DFT results

crystal  symmetry  case  functional  remark  result
Sc4AgGa2In  R-3m, rhombohedral  -  GGA-PBEsol  -  density of states within about 0.2 eV of the Fermi level 0.835 states/eV per atom
SiGe  P-6m2, hexagonal  +1.5% equibiaxial strain in (10-10), other strain components zero  GFN1-xTB (tight binding)  -  lowest optical phonon at the zone centre (negative if imaginary) 52.44 cm⁻¹
C11H8BrN3O  P-1, triclinic  under 2 GPa pressure  rev-vdW-DF2  doubtful  hole mass (harmonic mean over directions) 2.016 m_e
TaTi2Se4Te2  P3m1, trigonal  -  LDA  doubtful: the average over energy may be far from the value at the Fermi level itself, and can even change the other way  density of states within about 0.2 eV of the Fermi level 0.861 states/eV per atom
Pb2Ge3  R3m, rhombohedral  -  BEEF-vdW  -  calculated band gap 0.00 eV
Hf4ZrS9Te  P3m1, trigonal  ε_biax = +1% in the (0001) plane  r2SCAN+D3(BJ)  -  density of states within about 0.4 eV of the Fermi level 0.186 states/eV per atom; energy relative to the unstrained cell 1.985 meV/atom; mean in-plane stress, positive in tension 1.532 GPa
BiAs2InSe2Te4  Pm  +3% biaxial strain in the (001) plane, other dimensions held  sX-LDA  -  calculated smallest direct gap 0.554 eV
C16H8N2  P-1, triclinic  -  HSE06+D3(BJ)  doubtful: the cell isn't fully relaxed  lowest optical phonon at the zone centre (negative if imaginary) 45.44 cm⁻¹